Computed values

crystal	case	functional	remark	result
second intermediate in the aqueous cleavage of the Si-N bond of Si(SiH3)(NH2)2-NHSiH3 (a cluster model of silicon-rich nitride) by HF with H3O⁺	3 further explicit waters, etchant at 1 mol/L, its parts already together, associative path; at this point: adduct	B3LYP-D4/C-PCM	-	Si-N distance (bond to the leaving group) 1.816 Å
Al(CH3)3* → Al(CH3)2* + CH3* on acac-precovered, Al-terminated θ-CuAl2(001) (2.2 acac/nm²)	1.83 nm² cell, acac: acetylacetonate	optB88-vdW//rev-vdW-DF2	the same calculation in rev-vdW-DF2 missed its lab check on clean surfaces' barriers; the layer has a lower arrangement that the search missed; the layer rearranges into a higher form than its reference, and a lower one may exist; the barrier may be too low, as DFT didn't follow the whole path; getting through the layer probably has a higher barrier	activation barrier from the adsorbed reactant 1.11 eV; energy of the transition state relative to the gas-phase reactant 0.49 eV
the gas-phase dissociation ZrH3Cl⁺ (rearranged) → ZrH2Cl + H⁺	-	ωB97M-V//ωB97X-D3(BJ)	not checked against measurements; a structure keeps a stray imaginary mode	dissociation energy at 0 K 8.20 eV
a-HfO2 (6.7 OH/nm²)	reaction RuCp2 → Ru(C5H5)* + C5H5* (RuCp2 = bis(cyclopentadienyl)ruthenium), 1.19 nm² supercell, gas pressure 10 Pa	transition-state theory on rev-vdW-DF2//r²SCAN+rVV10	this method missed its lab check on sticking probabilities; a higher saddle may lie on the way; a lower path may exist; crowded by its periodic images; one patch of a glass that a learned potential made; the product can fall back, so it assumes a further step that takes 1 s; the saddle covers only part of the step; the saddle may be that of another motion; with estimated vibrations	log10 of the net rate per site in s⁻¹, ignoring competing reactions (150 °C) -28.1; log10 of the net rate per site in s⁻¹, ignoring competing reactions (250 °C) -25.4; log10 of the net rate per site in s⁻¹, ignoring competing reactions (350 °C) -23.5; log10 of the net rate per site in s⁻¹, ignoring competing reactions (450 °C) -22.1
two-atom system of uncharged Kr and Pb in free space	lowest state found, φ defined by V(r) = (Z_1Z_2e²/4πε_0r)φ(r)	scalar-relativistic r²SCAN	not checked against measurements	screening function (0.35 Å apart) 0.0830; screening function (0.4 Å apart) 0.0656; screening function (0.45 Å apart) 0.0520; screening function (0.5 Å apart) 0.0412; screening function (0.6 Å apart) 0.0269; screening function (0.7 Å apart) 0.0185
reaction Ru(dmbd)(CO)3* → Ru(CH3C(CH)C(CH2)CH3)(CO)3* + H* on Ru(0001) precovered with 0.6 dmbd per nm²	1.59 nm² cell, dmbd: 2,3-dimethylbutadiene	RPBE//rev-vdW-DF2	DFT didn't follow the whole path	energy of the transition state relative to the gas-phase reactant -0.36 eV; energy of the transition state less that on the clean surface, both relative to the gas -0.01 eV
hydroxylated α-cristobalite SiO2(101) (single silanols, 4.9 OH/nm²)	Zn atom (bonded to 2 Cl, and to 2 O of the surface) of intact adsorbed ZnCl2, adsorbate coverage of 0.61 per nm²	r²SCAN+rVV10	-	bond length Zn-Cl 2.16 Å; shortest bond length Zn-O (to the surface) 2.12 Å; longest bond length Zn-O (to the surface) 2.15 Å; height above the adsorbate-free surface's top heavy atom 1.1 Å
substitutional Ga impurity at a lattice site 2.2 Å beneath the (111) surface of Ir	-	rev-vdW-DF2	-	height of Ga above the clean surface's top atoms -2.19 Å; displacement of Ga from the lattice site 0.01 Å; distance from Ga to the nearest Ir 2.67 Å; Bader charge of Ga 0.90 e; largest displacement of a host atom 0.03 Å
periclase (magnesium monoxide)	substitutional fluorine on the oxygen site neighboring substitutional boron on the magnesium site, lowest-energy configuration for each charge state	HSE06	not checked against measurements	lowest principal value of the elastic dipole (positive if it expands the crystal) (charge +2, Fermi level at the valence band top) 2.6 eV; middle principal value of the elastic dipole (positive if it expands the crystal) (charge +2, Fermi level at the valence band top) 4.5 eV; highest principal value of the elastic dipole (positive if it expands the crystal) (charge +2, Fermi level at the valence band top) 10.0 eV
gaseous TiF4(OH2)	-	PBE0-D3(BJ)	-	dipole moment 4.25 D; HOMO energy -10.92 eV; calculated HOMO-LUMO gap 8.40 eV; zero-point energy 90.9 kJ/mol; standard entropy at 298 K 378 J/(mol K); harmonic wavenumber of the strongest infrared band 773 cm-1
hydroxylated α-Al2O3(0001) termination with 15.3 μ-OH/nm²	C atom (bonded to H, O and 2 C) of intact adsorbed AlMe2(OiPr), adsorbate coverage of 0.73 per nm²	PBEsol ΔSCF on r²SCAN+rVV10 geometries	its lab check passed, but had no case like this	core-level C 1s binding energy (from the vacuum level of the adsorbate-free surface, calibrated to one measured line) 290.57 eV
vacancy-compensated Fe-doped HfO2 (monoclinic, P21/c) with 12.5% Fe on cation sites and 3.12% vacancies on O sites	zero pressure, one Hf28Fe4O62 SQS	LDA	the gap is narrow, which makes responses unsure	mean static permittivity (at fixed strain) 18.4; lowest principal static permittivity (at fixed strain) 15.6; middle principal static permittivity (at fixed strain) 18.7; highest principal static permittivity (at fixed strain) 21.0